DFT results

rocksalt strontium sulfide (110) (Fm-3m, cubic), slab thickness = 4.2 Å by r2SCAN meta-GGA => theoretical smallest direct gap 3.208 eV; vs experimental value: bulk SrS (NaCl type, Fm-3m): smallest direct gap 4.83 eV (single crystal, 2 K, direct gap at X point)
LaRu<sub>2</sub>NiGa<sub>4</sub> (10-10) (R-3m, rhombohedral), slab thickness = 3.6 Å by r2SCAN meta-GGA => mean distance to the nearest neighbour 2.385 Å, distance between the film's outermost nuclei 4.122 Å, shortest distance between two atoms 2.289 Å
GdNdO<sub>2</sub> (R-3m, rhombohedral) by PET-OMat-S (machine-learned potential) => volume 15.6 Å³/atom
Hg<sub>3</sub>Zn<sub>5</sub>S<sub>3</sub>Se<sub>5</sub> (P3m1, trigonal), neutral missing selenium atom (v<sub>Se</sub>) (site 5 of 5), 48-atom supercell, referenced to the pure elements by r2SCAN+D4 => defect formation energy 3.83 eV
Hf<sub>5</sub>S<sub>6</sub>Se<sub>2</sub>Te<sub>2</sub> (Cm, monoclinic), vanadium substitutional on hafnium (next to 4 S, 1 Se and 1 Te), 1 of 10 replaced by r2SCAN+D3(BJ) => lattice constant a 22.69 Å, lattice constant b 3.646 Å, lattice constant c 9.266 Å, mean distance from the doped site to its 6 nearest neighbours 2.559 Å, change in volume per atom -1.451 %
Mg7BeC16 (Immm), far pair by mBEEF (remark: doubtful: it includes the strain energy of another functional's geometry) => interaction energy of the pair (negative for attraction) 1.667 eV
Au<sub>3</sub>Cu<sub>3</sub>Ga (10-10) (P6<sub>3</sub>/m, hexagonal), slab thickness = 12.5 Å by r2SCAN meta-GGA => surface energy 1.06 J/m2
ScV<sub>2</sub> (101) (I4/mmm, tetragonal), slab thickness = 9.0 Å by GGA-PBEsol => density of states within about 0.2 eV of the Fermi level 1.177 states/eV per atom
In<sub>6</sub>TeS<sub>2</sub>Se<sub>3</sub> (P3m1, trigonal), phosphorus substitutional on sulfur (P<sub>S</sub>) (site 1 of 2), 12.5% P doping by r2SCAN+D3(BJ) => net spin moment of the cell 1 μB, largest spin moment on one atom 0.304 μB
Fe3Al2Ge (P63/mmc) by HSEsol => theoretical band gap 0.00 eV
rutile TiO2 (P42/mnm), (001) surface, 7.4 Å film by HSE06 hybrid DFT => electron affinity 3.50 eV; vs experimental value: TiO2 (rutile, P42/mnm): electron affinity 3.9 eV (approximate)
TiVMoCo (110) (F-43m, cubic), slab thickness = 8.4 Å by HSE06 hybrid DFT => work function 4.62 eV
Rh<sub>5</sub>In<sub>6</sub> (Immm, orthorhombic), lead substitutional on indium (Pb<sub>In</sub>) (12-fold site), 8.33% Pb doping by HSE06 hybrid DFT => density of states within about 0.4 eV of the Fermi level 0.315 states/eV per atom
Au<sub>5</sub>Ag<sub>4</sub>In<sub>2</sub> (010) (Pbam, orthorhombic), slab thickness = 9.3 Å by GGA-PBEsol => surface energy 0.79 J/m2
ScZr<sub>3</sub>Sn<sub>2</sub> (P-4m2, tetragonal), neutral missing tin atom (v<sub>Sn</sub>), 24-atom supercell, referenced to the pure elements by vdW-DF3-opt1 (remark: doubtful: it includes the strain energy of another functional's geometry) => defect formation energy 4.07 eV
MgCd<sub>2</sub>HgTe<sub>4</sub> (I-4, tetragonal), arsenic substitutional on tellurium (As<sub>Te</sub>), 1 of 16 replaced by r2SCAN meta-GGA => lattice constant a 6.524 Å, lattice constant c 12.95 Å, mean distance from the doped site to its 4 nearest neighbours 2.592 Å, change in volume per atom -1.473 %